Computed values

GLLB-SC predicts that Sr2AlNbO6 (space group P4/mmm) (-1.6% biaxial strain in the (001) plane) has a calculated bandgap energy of 2.17 eV.
PBE+D3(BJ) gives Zn3SSeTe (space group P3m1) (+1.5% biaxial strain in the (0001) plane) a directional harmonic mean hole mass ⟨1/m$_{h}$*⟩⁻¹ of 0.234 m_0, an E(ε) − E(0) of 3.810 meV per atom and an avg. in-plane stress (+ = tension) of 1.740 GPa.
PET-MAD-S 1.6 (machine-learned potential) predicts that La2Ni7 (space group R-3m) (-1% biaxial strain in the (0001) plane) has an E(ε) − E(0) of 2.033 meV per atom and an avg. in-plane stress (+ = tension) of -2.261 GPa.
PBEsol gives CdMn$_{4}$O$_{8}$Zn (space group F222) (under biaxial strain of +1.5% in the (001) plane) an average volume per atom of 11.3 A^3/atom.
PBEsol predicts that rock-salt RbBr (space group Fm-3m) has a directional harmonic mean hole mass ⟨1/m$_{h}$*⟩⁻¹ of 1.352 m_0.
optB88-vdW predicts that ZrS2 (space group P-3m1) has an average volume per atom of 22.8 A^3/atom.
PBE predicts that Ca2ZnGe3H2 (space group Pm) (-0.8% biaxial strain in the (100) plane) has a calculated bandgap energy of 0.00 eV.
SevenNet-l3i5 (machine-learned potential) predicts that hexagonal close-packed Zn (biaxially strained by +2.25% in the (11$\bar{2}$0) plane, cell otherwise fixed) has an E(ε) − E(0) of 5.903 meV per atom and an avg. in-plane stress (+ = tension) of 2.526 GPa.